Computed values

reactant complex (RC) for RhCl3 + CH3CH(CH3)OH → Rh(CH3CH(CH3)O)Cl2 + HCl (protolysis, gas phase), spin-zero state
functional: ωB97X-D3(BJ)
Hirshfeld charge of the first reactant fragment: -0.21 e